Calculated properties

1. reaction CHF$_{2}$CF$_{2}$(g) → C$_{2}$HF$_{3}$(g) + F(g), parent molecule: 1,1,2,2-tetrafluoroethyl radical: CCSD(T)//ωB97X-D3(BJ) (remark: not checked against measurements) 0 K bond dissociation energy 2.50 eV
2. otherwise H-passivated 4H-SiC(000-1) surface with bilayer-high steps, reaction BH3(g) → BH2* + H* (dissociative adsorption; BH2 goes to the C atom and H to the Si atom) at an atom of a step's edge and a top atom bonded to it (bare Si and bare C), 2.62 nm² surface cell: r²SCAN+rVV10 TS distance between the B and C atoms that become bonded 1.70 Å, TS distance between the H and Si atoms that become bonded 2.53 Å, R(B-H) in the transition-state geometry, bond broken 1.25 Å, lower limit of the transition-state imaginary frequency 153 cm⁻¹
3. fcc Cu, V$_\text{Cu}$-mediated Co$_\text{Cu}$ diffusion, path: the lowest for long-range travel: PBEsol (remark: a rival form or path lies close; this method missed its lab check) migration barrier at a hydrostatic volumetric strain of -1.5% 1.141 eV, migration barrier at a hydrostatic volumetric strain of +1.5% 1.075 eV, migration energy at -2% biaxial strain in the (111) plane for the most favorable orientation 1.163 eV, migration energy at +2% biaxial strain in the (111) plane for the most favorable orientation 1.033 eV, diffusion barrier for the most favourable orientation under uniaxial [100] loading, strain -1% 1.077 eV, diffusion barrier for the most favourable orientation under uniaxial [100] loading, strain +1% 1.040 eV
4. rearranged form of amorphous SiO2 with F, one impact of a neutral 15 eV Ar atom, incident along the normal, aimed at a point 0.1 Å from the middle of the widest gap between the top atoms, on a line that passes 1.84 Å from F 0.5 Å below the top and 1.56 Å from O 1.2 Å below the top, slab at 0 K, at the moment of the greatest force on the projectile: RPBE on r²SCAN geometries (remark: not checked against measurements; one trajectory, not a mean; a learned potential made the glass) E$_{pot}$ relative to the resting slab plus the isolated projectile 8.25 eV